DFT results

Within PET-MAD-S 1.6 (machine-learned potential), Au4NBr (I-4m2) is found to have a G_VRH of 8.40 GPa, a Hill-averaged Young's modulus of 24.45 GPa, a C11 of 97.86 GPa, a C12 of 95.14 GPa, a C13 of 79.75 GPa and a C33 of 128.8 GPa. tetragonal Li2MgSb (P4/mmm) (on the lattice of Li2MgBi) was studied in PET-OMAD-S (machine-learned potential), where its G_VRH equals 27.20 GPa, its Hill-averaged Young's modulus equals 62.21 GPa, its C11 equals 81.94 GPa, its C12 equals 7.03 GPa, its C13 equals 5.45 GPa and its C33 equals 64.00 GPa. rhombohedral manganese(II) chloride (R-3m) (on the lattice of CoCl2) was studied in LDA, where its G_VRH equals 23.00 GPa, its Hill-averaged Young's modulus equals 61.47 GPa, its C11 equals 109.6 GPa, its C12 equals 50.53 GPa, its C13 equals 40.33 GPa and its C33 equals 87.88 GPa. Within PBEsol, zinc-blende Si0.5Ge0.5 is found to have a G_VRH of 56.30 GPa, a Hill-averaged Young's modulus of 137.3 GPa and an energy relative to the Imm2 phase of 4.70 meV per atom. tetragonal SnSi11 (P-4m2) was studied in PBEsol, where its G_VRH equals 55.97 GPa, its Hill-averaged Young's modulus equals 138.4 GPa, its C11 equals 171.3 GPa, its C12 equals 32.88 GPa and its C13 equals 58.98 GPa. Within PBEsol, trigonal Cu2GaAlO4 (P-3m1) is found to have a G_VRH of 71.67 GPa, a Hill-averaged Young's modulus of 189.1 GPa, a C11 of 268.4 GPa, a C12 of 83.30 GPa and a C13 of 103.3 GPa. rhombohedral Sc4YN5 (R-3m) was studied in MACE-MPA-0 (machine-learned potential), where its G_VRH equals 150.1 GPa, its Hill-averaged Young's modulus equals 352.9 GPa, its C11 equals 380.1 GPa, its C12 equals 82.66 GPa, its C13 equals 75.33 GPa and its C33 equals 404.9 GPa. Within MACE-MPA-0 (machine-learned potential), TaSbO5 (P2/m) is found to have a G_VRH of 96.50 GPa and a Hill-averaged Young's modulus of 244.8 GPa.